{"compound": "trigonal RbCu3SSe", "space_group": "P3m1, #156", "method": "WC", "remark": "without LO-TO splitting", "highest optical phonon frequency at Γ [cm^-1]": 420}
{"compound": "orthorhombic As2S3", "space_group": "Pnma, #62", "method": "PET-OMat-S+D3(BJ) (machine-learned potential)", "remark": "without LO-TO splitting", "highest optical phonon frequency at Γ [cm^-1]": 387}
{"compound": "orthorhombic ordered Mg0.25Cd0.75S0.75Te0.25", "space_group": "Pmn21, #31", "method": "hybrid DFT (HSE06)", "remark": "without LO-TO splitting", "highest optical phonon frequency at Γ [cm^-1]": 335}
{"compound": "HfRuCoAl", "space_group": "F-43m", "method": "DFT-PBEsol", "remark": "without LO-TO splitting", "highest optical phonon frequency at Γ [cm^-1]": 301}
{"compound": "trigonal CdHg5Te6", "space_group": "P3m1, #156", "system": "uniaxially strained by +1.6% along [0001]", "method": "Stillinger-Weber (force field)", "remark": "without LO-TO splitting", "highest optical phonon frequency at Γ [cm^-1]": 196}
{"compound": "trigonal HgSnSe", "space_group": "P3m1, #156", "method": "DFT (LDA)", "remark": "without LO-TO splitting", "highest optical phonon frequency at Γ [cm^-1]": 137}
{"compound": "monoclinic ordered Mg0.25Cd0.75S0.25Te0.75", "space_group": "Pm, #6", "method": "DFT (r2SCAN)", "remark": "without LO-TO splitting", "highest optical phonon frequency at Γ [cm^-1]": 307}
{"compound": "trigonal KLuSe2", "space_group": "P-3m1, #164", "method": "DFT-PBEsol", "remark": "without LO-TO splitting", "highest optical phonon frequency at Γ [cm^-1]": 182}
{"compound": "Ca2Au", "space_group": "Cmce", "system": "+1% uniaxial strain along [100]", "method": "DFT (r2SCAN)", "remark": "without LO-TO splitting", "highest optical phonon frequency at Γ [cm^-1]": 176}
{"compound": "monoclinic ZrSnS2Se2", "space_group": "Pm, #6", "method": "r²SCAN+rVV10", "remark": "without LO-TO splitting", "highest optical phonon frequency at Γ [cm^-1]": 324}
{"compound": "cubic Ba2TiSnO6", "space_group": "Fm-3m, #225", "system": "external pressure of 3 GPa", "method": "DFT (r2SCAN)", "remark": "without LO-TO splitting", "highest optical phonon frequency at Γ [cm^-1]": 778}
{"compound": "trigonal CoAs2O6", "space_group": "P-31m, #162", "method": "hybrid DFT (HSE06)", "remark": "not the ground state; without LO-TO splitting", "highest optical phonon frequency at Γ [cm^-1]": 762}